Calculated properties

amorphous In-Zn mixed oxide with a molar In-to-Zn ratio of 1:3, Zn atom (bonded to 4 O; 3.51 Å from the defect) at an O vacancy (charge 0; the missing O was bonded to 1 In and 3 Zn; nearest metals Zn at 1.7 Å, In at 1.9 Å, Zn at 2.1 Å, Zn at 2.4 Å and Zn at 3.2 Å)
functional: DFT-r2SCAN
remark: such values missed their lab check; a learned potential made the glass; it may ionize in a larger cell; the sign means little, as η is near 1
quadrupole coupling C_Q of ⁶⁷Zn: 18.3 MHz
field-gradient asymmetry η: 0.90

melt-quenched amorphous InGaZnO₄ (quench rate 270 K/ps), Zn atom (bonded to 3 O; to 4 O without the defect; 2.16 Å from the defect) at an O vacancy (charge 0; the missing O was bonded to 1 In, 1 Ga and 2 Zn; nearest metals Ga at 1.5 Å, In at 1.9 Å, Zn at 2.2 Å, Zn at 2.5 Å and In at 3.5 Å)
functional: LAK on r²SCAN geometries
remark: such values missed their lab check; a learned potential made the glass
quadrupole coupling C_Q of ⁶⁷Zn: 44.3 MHz